Computed values

Calculations on Li₄PbSe₂I₂ (P4/mmm) with HSE06@PBE yield a calculated band gap of 1.42 eV.
Calculations on SrAl₂TiO₆ (P4/mmm) with WC yield a calculated band gap of 0.39 eV.
With GGA-PBEsol, we obtain for Li2SrNb2O7 (Cmcm) (-1.5% uniaxial strain along [010], other dimensions held) a calculated band gap of 1.80 eV.
With GGA-PBE, we obtain for rhombohedral Sb₂Se₃ (R-3m) a calculated band gap of 0.00 eV. As measured, Sb2Se3 (phase not stated) has a band gap of 1.2 eV (direct, approximate).